Calculated properties

crystal & symmetry & case & functional & remark & result & observed \\
\hline
wolframite-type MnMoO4 & P2/c & - & r2SCAN+SOC & - & highest spin magnetic moment among all atomic sites 4.390 μ_B; max. abs. orbital moment on a single atom 0.006 μ_B & - \\
rhombohedral Pd3Ni3Ag2AuSn6 & R3 & +2% equibiaxial strain in (10-10), other strain components zero & DFT-HSE06 & - & density of states N(E) averaged over approximately EF ± 0.4 eV 0.283 states/eV per atom; total energy per atom referenced to zero strain 11.00 meV atom⁻¹; average in-plane stress (σxx + σyy)/2 (tensile > 0) 4.630 GPa & - \\
trigonal niobium molybdenum magnesium carbide NbMoMgC & P-3m1 & - & DFT-PBEsol & - & cell volume per atom 15 Å³/atom & - \\
chalcopyrite ZnSiAs2 & - & -3.6% biaxial strain parallel to (110) & HSEsol & - & computed smallest valence-to-conduction band gap at the same k-point 1.192 eV & unstrained ZnSiAs2 (chalcopyrite, I-42d): smallest direct gap 2.13 eV (298 K) \\
C20H8O2 & P21/c & - & r2SCAN+D3(BJ)-ATM & - & computed E_gap 1.9 eV & - \\
monoclinic lead lanthanum silver selenide PbLaAgSe3 & P21/m & - & DFT-PBEsol & - & electron effective mass 0.54 m_0 & - \\
monoclinic potassium sodium gold arsenide K3NaAu2As2 & Pm & - & HLE17 & - & electron effective mass 0.34 m_0 & - \\
Co2PdSe4 & P1 & P1 order & DFT (LDA) & doubtful: it includes the strain energy of another functional's geometry & E_f -0.2 eV per atom & - \\